DFT results

reaction Si(CH3)(N(C(CH3)(NCH(CH3)2))(CH(CH3)2))* → SiN(C(CH3)(NCH(CH3)2))(CH(CH3)2)* + CH3* on Co(0001); RPBE//rev-vdW-DF2; activation barrier from the adsorbed reactant 2.01 eV